1. orthorhombic Ni8PY2 (Amm2, orthorhombic): r²SCAN average net Bader charge per Y atom 1.74 e, average net Bader charge per Ni atom -0.34 e, average net Bader charge per P atom -0.75 e